Calculated properties

With transition-state theory on HSE06-D3(BJ)//r2SCAN+rVV10, we obtain for the reaction F* + MoOCl4 → Cl* + MoOFCl3 on fluorine-functionalized amorphous SiO2 at a coverage of 4.1 F/nm² (lateral cell area 1.45 nm², under 10 Pa of gas) (remark: r2SCAN+rVV10 missed its lab check on sticking probabilities; a higher saddle may lie on the way; one patch of a glass that a learned potential made; the slab has a lower form) a Arrhenius activation energy of the reaction from the adsorbed state (250 °C) of 1.44 eV, a log10 of the rate constant of the reaction from the adsorbed state in s⁻¹ (250 °C) of -1.8, a log10 of the reverse rate constant in s⁻¹ (250 °C) of 5.6 and a log10 of the reaction probability per collision (250 °C) of -11.4.